Simulation summary

r2SCAN+rVV10 gives RuS2 (Pnnm) (remark: doubtful: it includes the strain energy of another functional's geometry) an energy relative to the pyrite structure of 38.52 meV/atom.